Computed values

* P6/mmm MgB2(10-11) on Fm-3m Ir2P(100): r2SCAN+rVV10 work of separation W$_{sep}$ 5.03 J m⁻², shortest distance across the interface 2.00 angstrom, work function of the film minus that of the substrate -1.53 eV
* Ca$_{2}$Sn(100)/SrZrN$_{2}$(10-14) interface: r2SCAN+rVV10 work of separation W$_{sep}$ 0.880 J m⁻², shortest distance across the interface 2.34 angstrom, interface dipole 0.668 eV